Calculated properties

compound, case, theory, remark, percent change in the distance between cation planes 1 and 2 with respect to the bulk (counting from the positively polarized surface) [%], percent change in the distance between cation planes 2 and 3 with respect to the bulk (counting from the positively polarized surface) [%]
isolated slab with 3 metal-atom layers built from bulk ferroelectric Pca21 Hf₀.₅Zr₀.₅O₂ in the (111) orientation, "both faces modified, each with 4 × (2 F replacing one O) per 45 Å² cell, Hf and Zr occupying alternate planes, polar along c", r²SCAN+rVV10, not checked against measurements; it may have no barrier to the lower form; only metastable, 8.3, 4.9